Within optB88-vdW//PBE0-D3(BJ), the gas-phase reaction CoH(PF3)4 → Co(PF3)4 + H (remark: not checked against measurements) is found to have a reaction enthalpy at 298 K of 297.6 kJ/mol.